First-principles data

Pd4FeMn3 in P4/mmm, #123 / GGA-PBEsol (remark: not the ground state) / density of states within about 0.2 eV of the Fermi energy: 0.632 states/eV per atom / spin polarization P close to the Fermi level: -55.50 % / highest spin moment of any atom: 3.806 μB / magnetocrystalline anisotropy K per atom (K > 0 for an easy axis): 0.060 meV/atom / magnetocrystalline anisotropy energy density (positive for an easy axis): 0.681 MJ/m³ / orbital magnetic moment of the most magnetic element: 0.009 μB
Cu2Ni in Cmcm, #63 / DFT-LDA / density of states within about 0.2 eV of the Fermi energy: 0.474 states/eV per atom